orthorhombic Pt3GeSi2 [C222, No. 21] was studied in OFR2 (remark: doubtful), where its calculated band gap equals 0.00 eV.
Within HSE12+SOC, tetragonal WNi2Cu [P4/mmm, No. 123] is found to have a calculated band gap of 0.00 eV.
tetragonal Mg2Zn2SeTe3 [P-4m2, No. 115] ([100]–[001] shear strain: +0.75%) was studied in DFT (LDA), where its calculated band gap equals 1.83 eV.
tetragonal SrCaZn2Cl8 [I-4, No. 82] ([001]–[110] shear strain: +5.4%) was studied in DFT-HSE06, where its calculated band gap equals 5.94 eV.
Within DFT-HSE06, tetragonal CaLaLuZn [I4/mmm, No. 139] is found to have a calculated band gap of 0.00 eV.
CoPt3 [Pm-3m] (-3% biaxial strain in the (001) plane) was studied in DFT-r2SCAN, where its calculated band gap equals 0.00 eV.
cubic HfRuRhGa [F-43m, No. 216] was studied in PBEsol+DMFT, where its calculated band gap equals 0.00 eV.
Within DFT-HSE06, cubic NbSnO4 [P2_13, No. 198] is found to have a calculated band gap of 0.00 eV.
Within DFT (LDA), cubic MgZrCuZn [F-43m, No. 216] is found to have a calculated band gap of 0.00 eV.
zinc-blende CdS [F-43m] was studied in DFT-HSE06, where its calculated band gap equals 2.13 eV. Measurements on it find a band gap of 2.4 eV (zincblende, 300 K, direct).
YSi2 [P6/mmm] was studied in r²SCAN+rVV10, where its calculated band gap equals 0.00 eV. As measured, YSi2 (phase not stated) has a band gap of 0 eV (metallic, no gap).
Within DFT-HSE06, tetragonal PtSeO4 [I-4, No. 82] is found to have a calculated band gap of 2.87 eV.